tetragonal La12Y3Sc (#123), neutral Y-site vacancy (site 2 of 2), 32-atom cell by r2SCAN -> average nearest-neighbor outward relaxation at the defect site -0.077 Å, greatest distance moved by any host atom 1.182 Å
orthorhombic Pt5Ag3 (#65), neutral Pt-site vacancy (site 3 of 3), 32-atom cell by r2SCAN -> average nearest-neighbor outward relaxation at the defect site -0.033 Å, greatest distance moved by any host atom 0.140 Å
tetragonal Pt6AuIn (#123), neutral Pt-on-Au antisite, 32-atom cell by r2SCAN -> average nearest-neighbor outward relaxation at the defect site -0.022 Å, greatest distance moved by any host atom 0.024 Å
monoclinic La4GePTe2 (#10), neutral Te-on-P antisite, 32-atom cell by r2SCAN -> average nearest-neighbor outward relaxation at the defect site 0.168 Å, greatest distance moved by any host atom 0.181 Å